DFT results

formula & case & method & remark & Mo 3d5/2 binding energy (referenced to the Fermi level, calibrated to one measured line) [eV] & XPS chemical shift of Mo 3d5/2 from the substrate component [eV] \\
\hline
bare Mo(110) surface & surface Mo atom (bonded to 10 Mo, and to 2 Cl and P of the adsorbate; 0.3 Å above the adsorbate-free surface's top heavy atom) beside reacted PCl3 (split into P (on Mo) and 3 × Cl (on Mo)), coverage 0.89 per nm² & PBEsol ΔSCF on r2SCAN+rVV10 geometries & its lab check passed, but had no case like this; other products may be lower & 227.99 & 0.09 \\